LaLuTaNbO8 (P2) (+1% (010) biaxial strain) was studied in r²SCAN, where its me* equals 2.94 mₑ.